With r²SCAN, we obtain for the (01-11) surface of Na15LiRh8F48 [P3] (remark: perhaps lowered by a distortion) a γ_surf of 0.34 J/m^2.
Calculations on Sn2NaCsO3 [No. 155] with HSE06 with spin-orbit coupling yield a HSE06 direct–fundamental gap difference including SOC of 0.12 eV and a SOC-induced band gap narrowing (HSE06) of 0.02 eV.
With r2SCAN+rVV10, we obtain for the (010) facet of Ga2SeS2 [No. 36] an ionisation energy of 6.58 eV.
With r²SCAN, we obtain for the (113) facet of ordered Ta0.5Nb0.5 [No. 65] a γ_surf of 2.71 J/m^2.
With r2SCAN+U, we obtain for the (010) facet of NiCdSi2O6 [No. 15] an ionisation energy of 6.99 eV.
Calculations on Nb8Mn3O16 [No. 2] with r²SCAN yield a shear modulus of 56 GPa and a tensile modulus of 147 GPa.
With r²SCAN, we obtain for ScNi2Pt9CuZn3 [Pmmm] an enthalpy of formation of -0.54 eV/atom.
With r²SCAN, we obtain for AgOsO3 [F-43m] a magnetization M of 0.00 μB per atom.
With DD-r2SCANH with spin-orbit coupling, we obtain for AcHO [No. 129] a calculated bandgap energy of 4.62 eV.
With HSE, we obtain for CuMg31V15WO72 [P3] a calculated bandgap energy of 2.05 eV.
Calculations on Sn2O3 (tin sesquioxide) [No. 148] with HSE yield a calculated E_g^dir of 3.50 eV and a calculated band gap in the presence of spin-orbit coupling of 3.20 eV.
Calculations on B15AsN16 [No. 12] with HSE06+D3 yield an enthalpy of formation of -1.21 eV/atom.